At the DFT (r2SCAN) level, Mg3ZnO4 in Pm shows a static k value of 6.4.